Calculated properties

RaHgF$_{5}$ (Immm)
functional: r2SCAN
E$_{form}$: -2.42 eV/atom

Ca$_{3}$Cu$_{9}$Ga$_{2}$ (Immm)
functional: r2SCAN
E$_{form}$: -0.15 eV/atom

CsHSeO4 (P21/c)
functional: r2SCAN
E$_{form}$: -1.20 eV/atom

Sr$_{2}$ZnPtO$_{6}$ (I4/m)
functional: r2SCAN
E$_{form}$: -1.80 eV/atom